Simulation summary

LDA (VWN) gives a two-dimensional crystal of rhombohedral Bi2Te3 (dibismuth tritelluride) (space group No. 166) (2-layer slab) (remark: doubtful: it includes the strain energy of another functional's geometry) a cleavage energy of 0.32 J/m^2.
GGA-PBEsol gives Cd incorporated on the In sublattice (site 3 of 3) in rhombohedral In3Ga3PAs5 (space group No. 146) (1 out of 12) a substitution energy of 0.71 eV.